Calculated properties

formula; space group; system; functional; remark; result
L12 Pt₃Ga; Pm-3m; relaxed using the r2SCAN functional; HSE06 hybrid DFT; the lattice has imaginary phonons at 295 K in one or more functionals; product ρλ of resistivity and mean free path (constant mean free path) 11.5 ×10⁻¹⁶ Ω m²
YAl₂Ge₂; P-3m1; relaxed using the r2SCAN functional; r2SCAN meta-GGA; -; "product ρλ of resistivity and mean free path (constant mean free path, along a) 12.9 ×10⁻¹⁶ Ω m²; product ρλ of resistivity and mean free path (constant mean free path, along c) 91.0 ×10⁻¹⁶ Ω m²; product ρλ of resistivity and mean free path (constant mean free path, from the conductivity's mean over directions) 18.0 ×10⁻¹⁶ Ω m²"
CaIrSi₃; I4mm; relaxed using the r2SCAN functional; r²SCAN+SOC; -; "product ρλ of resistivity and mean free path (constant mean free path, along a) 17.7 ×10⁻¹⁶ Ω m²; product ρλ of resistivity and mean free path (constant mean free path, along c) 13.3 ×10⁻¹⁶ Ω m²; product ρλ of resistivity and mean free path (constant mean free path, from the conductivity's mean over directions) 16.0 ×10⁻¹⁶ Ω m²"
ZrNiAl; P-62m; relaxed using the r2SCAN functional; r²SCAN+SOC; -; "product ρλ of resistivity and mean free path (constant mean free path, along a) 99.3 ×10⁻¹⁶ Ω m²; product ρλ of resistivity and mean free path (constant mean free path, along c) 9.28 ×10⁻¹⁶ Ω m²; product ρλ of resistivity and mean free path (constant mean free path, from the conductivity's mean over directions) 23.5 ×10⁻¹⁶ Ω m²"
CoSb₂; Pnnm; at the r2SCAN equilibrium geometry, lattice constants ordered c < a < b; LAK; -; "product ρλ of resistivity and mean free path (constant mean free path, along a) 50.9 ×10⁻¹⁶ Ω m²; product ρλ of resistivity and mean free path (constant mean free path, along b) 59.9 ×10⁻¹⁶ Ω m²; product ρλ of resistivity and mean free path (constant mean free path, along c) 13.2 ×10⁻¹⁶ Ω m²; product ρλ of resistivity and mean free path (constant mean free path, from the conductivity's mean over directions) 26.8 ×10⁻¹⁶ Ω m²"
Ni3Sn-type Mg₀.₇₅Cd₀.₂₅; -; relaxed using the r2SCAN functional; LAK; -; "product ρλ of resistivity and mean free path (constant mean free path, along a) 14.0 ×10⁻¹⁶ Ω m²; product ρλ of resistivity and mean free path (constant mean free path, along c) 15.5 ×10⁻¹⁶ Ω m²; product ρλ of resistivity and mean free path (constant mean free path, from the conductivity's mean over directions) 14.5 ×10⁻¹⁶ Ω m²"
LiRhIn2; Fm-3m; -; r2SCAN meta-GGA; not checked against measurements; product ρλ of resistivity and mean free path (constant mean free path) 9.47 ×10⁻¹⁶ Ω m²
Zr₉Ni₁₁; I4/m; relaxed using the r2SCAN functional; HSE06 hybrid DFT; -; "product ρλ of resistivity and mean free path (constant mean free path, along a) 28.4 ×10⁻¹⁶ Ω m²; product ρλ of resistivity and mean free path (constant mean free path, along c) 28.9 ×10⁻¹⁶ Ω m²; product ρλ of resistivity and mean free path (constant mean free path, from the conductivity's mean over directions) 28.6 ×10⁻¹⁶ Ω m²"